Calculated properties

1. trigonal BaSi2 (No. 164), +3% shear deformation between [11-20] and [0001]: PBE+D3 computed band gap 0.0 eV [observed: unstrained BaSi2 (orthorhombic BaSi2 type, Pnma): band gap = 1.3 eV (300 K, indirect)]
2. tetragonal Na4O4Ta (No. 87): PBE computed band gap 0.0 eV
3. rhombohedral C4Ge3PbSi6 (No. 160): LAK computed band gap 0.0 eV
4. SrSnO3 (Pm-3m), at 20 GPa: HSE06 computed band gap 4.2 eV [observed: SrSnO3 (orthorhombic, Pnma) at ambient pressure: optical gap = 3.88 eV (powder, UV-Vis reflectance)]
5. rhombohedral CdMgSSe (No. 160): PBE computed band gap 0.8 eV
6. orthorhombic Ga2In2Se3Te (No. 42): HSE03 (remark: doubtful: the step to a band edge, which was taken from another method's bands, may not hold here) computed band gap 0.0 eV
7. BiS4SbSn, free-standing 2D crystal: PBE+D3(BJ) computed band gap 0.7 eV
8. B3 BeTe: GW (G0W0 from PBE) computed band gap 2.9 eV [observed: band gap = 2.8 eV (indirect)]
9. BiSbSe3, free-standing 2D crystal, in-plane strain: +2.4%, biaxial: GLLB-SC computed band gap 0.9 eV
10. trigonal ordered Sn0.5Ge0.5Se2 (No. 164), biaxially strained by +2% in the (0001) plane: r2SCAN (remark: doubtful: the gap is so narrow that the bands may be crossed or inverted) computed band gap 0.1 eV
11. hexagonal AsNa3 (No. 194): PBE0 computed band gap 1.4 eV
12. orthorhombic AsPRu (No. 31), uniaxial strain ∥ [001]: -2.25%, transverse dimensions constant: GW (G0W0 from PBE) computed band gap 0.9 eV [observed: unstrained AsPRu (phase not stated): optical gap = 0.8 eV (298 K, approximate, sintered powder, diffuse reflectance)]
13. rhombohedral ordered CdSe0.5Te0.5 (No. 160): r2SCAN computed band gap 0.7 eV
14. cubic TiZn2 (No. 227), input symmetry: R32, No. 155: LDA computed band gap 0.0 eV
15. Zr11VO24 (Pmm2): HSE06 computed band gap 3.0 eV
16. LiNbO3 (C2/m), -2.25% biaxial strain in the (010) plane: HSE06@PBE computed band gap 5.4 eV [observed: unstrained LiNbO3 (R3c): optical gap = 3.78 eV (single crystal, indirect, non-reduced crystal, optical absorption)]